At the DFT-LDA level, Lu substituting for Ti (14-fold site) in Ti2Ni (space group Fd-3m) (1 in 16) (remark: doubtful: it includes the strain energy of another functional's geometry) shows a substitution energy of 0.3 eV.

At the HSE06 hybrid DFT level, a (10-11) film of Na2Li2PbSb2 (about 8 Å thick (on the ordered crystal's own axes)) shows a calculated smallest direct gap of 0.796 eV.